α′-CoFe(110) surface, 8.0 Å thick film
functional: PBE
electronic DOS in a window of about ±0.2 eV centered on the Fermi energy: 0.654 states/eV per atom
spin polarisation of the electronic states near the Fermi level: -60.96 %
highest spin magnetic moment among all atomic sites: 2.894 Bohr magnetons

PtNi<sub>4</sub>(100) surface in C2/m, no. 12, 7.2 Å thick film
functional: PBEsol
electronic DOS in a window of about ±0.2 eV centered on the Fermi energy: 1.727 states/eV per atom
spin polarisation of the electronic states near the Fermi level: -72.61 %
highest spin magnetic moment among all atomic sites: 0.741 Bohr magnetons